Simulation summary

Formula, Symmetry, Functional, ΔH_f [eV/atom]
hexagonal NaAgSe, P6_3/mmc, PET-MAD-S 1.6 (machine-learned potential), -0.71